Simulation summary

InGaZnO₄ in a low-density amorphous state at 5.24 g/cm³, Ga atom (bonded to 4 O; 2.75 Å from the defect) at interstitial H (charge -1; as H on metal; nearest metals Zn at 1.8 Å, In at 1.9 Å, Zn at 2.7 Å, Ga at 2.7 Å and In at 2.8 Å) / DFT-r2SCAN (remark: not checked against measurements; a learned potential made the glass; usually not the lowest form at this charge; includes a lasting rearrangement of the glass; without the cell's charged background, about 0.2 eV higher per unit of positive charge; with the core hole its sign may differ) / initial-state Ga 1s binding-energy shift (relative to its element's mean in the defect-free film): 0.23 eV / initial-state Ga 1s binding-energy shift (relative to the same atom without the defect): -0.04 eV
trisilylamine adsorbed on hydroxylated wurtzite ZnO(10-10), with 3.0 terminal OH, 3.0 bridging OH and 3.0 H2O per nm², coverage 0.75 per nm², intact / HSE06-D3//r2SCAN+rVV10 (remark: not checked against measurements; at best metastable, as a reacted form is lower in r2SCAN+rVV10) / adsorption energy (negative if bound): -0.69 eV
BH₂OC(CH₃)(CHC(CH₃)(O))* → BH₂* + acac* on Rh(111), acac: acetylacetonate / RPBE//rev-vdW-DF2 (remark: not checked against measurements) / reaction energy (each species adsorbed separately): -0.02 eV
dipalladium silicide (Pd₂Si) [P6̄2m, #189], V_Si–N complex, the lowest of the inequivalent Si sites, N next to 1 Si and 3 Pd, host Si displaced off the lattice sites, including the vacancy's formation, N taken from NH3 with release of H2, removed Si referred to the pure element / r2SCAN+rVV10 on rescaled r2SCAN geometries (remark: not checked against measurements; the whole cell distorts, so it may depend much on the cell's size) / solution energy (without zero-point energy): 4.73 eV / solution energy (with zero-point energy from r2SCAN): 4.29 eV
elementary step cyclo[CH(SiI)CHCHCHCH]_ads → cyclo[CH(Si)CHCHCHCH]_ads + I_ads at the Si-terminated CoSi₂(111) surface / harmonic transition-state theory on r2SCAN+rVV10//rev-vdW-DF2 (remark: the same calculation in rev-vdW-DF2 missed its lab check on barriers) / log10 of the forward rate constant in s⁻¹ (200 °C): 10.5 / log10 of the forward rate constant in s⁻¹ (300 °C): 11.3 / log10 of the forward rate constant in s⁻¹ (400 °C): 11.8 / log10 of the backward rate constant in s⁻¹ (300 °C, per site at unit coverages): 4.7
hydroxylated α-cristobalite SiO₂(101) with 4.9 single silanols per nm², reaction O-Mo(NtBu)2(NMe2)* + H2O + H2O → O-Mo(NtBu)2(OH)* + HNMe2 + H2O (co-reactant's ligand exchange; following O-H* + Mo(NtBu)2(NMe2)2 → O-Mo(NtBu)2(NMe2)* + HNMe2; the grafted Mo is bonded to one O of the surface), 1.63 nm² cell / ωB97M-V//r2SCAN+rVV10 (remark: r2SCAN+rVV10 missed its lab check on barriers) / activation barrier (from the adsorbed state): 0.10 eV / transition-state energy (relative to the separated reactants): -0.58 eV / reverse barrier (from the adsorbed products): 0.84 eV / overall barrier (largest rise from any state to a later one, desorption included): 1.63 eV
neutral loss of Cl from rearranged gaseous Nb(SiH₃)Cl₄⁺ yielding the fragment ion Nb(SiH₃)Cl₃⁺ / ωB97M-V//ωB97X-D3(BJ) (remark: not checked against measurements) / dissociation energy at 0 K: 3.58 eV
Si3Ge (P-4m2) with Al on 3.12% of the Ge sites (3.8×10²⁰ cm⁻³), ordered alloy, periodic array of neutral dopants, at the undoped r2SCAN lattice, no spin-orbit coupling / DFT-r2SCAN (remark: not checked against measurements) / Fermi level below the valence band edge: 0.181 eV / Fermi level below the conduction band edge: 0.702 eV